Calculated properties

oxygen interstitial close to the amorphous ZrO2/amorphous SiO2 interface, site in a-ZrO2 at 0.6 Å from interface no. 1, bound to 2 O in the +2 state and to 2 Si plus 1 Zr in the -2 state
functional: TASK
remark: one site in one model; shallow levels aren't counted; includes a wider rearrangement of the stack; the defect moves or rebonds away from this site; its depth differs with its charge
stable charge with the Fermi level at the VBM of amorphous ZrO2: 1 e
stable charge with the Fermi level at the CBM of amorphous ZrO2: -2 e

V_O near the a-ZrO2/a-Al2O3 interface, 5.2 Å into the a-Al2O3 from interface 1
functional: HISS
remark: one site in one model; shallow levels aren't counted; a nearby site is lower; a lower state of another sort isn't counted; a lower structure may be missing
stable charge with the Fermi level at the VBM of amorphous ZrO2: 2 e
stable charge with the Fermi level at the CBM of amorphous ZrO2: 0.00 e